Calculated properties

rVV10 run on Zn4S3Te (Pmm2) finished: energy of formation = -0.54 eV per atom
DFT-LDA run on NbPtGa (F4̄3m) finished: energy of formation = -0.62 eV per atom